Calculated properties

formula, space group, functional, result
ScZr4, I4/m, PBEsol, density of states within about 0.4 eV of the Fermi level 1.394 states/eV per atom; shear modulus (Hill average) 33.95 GPa; Young's modulus (Hill average) 90.17 GPa; elastic constant C11 125.8 GPa; elastic constant C12 60.82 GPa; elastic constant C13 75.44 GPa
Ce3GaN, Pm-3m, HSE06, density of states within about 0.4 eV of the Fermi level 0.385 states/eV per atom; spin polarisation near the Fermi level 5.23 %; largest spin moment on one atom 0.945 μB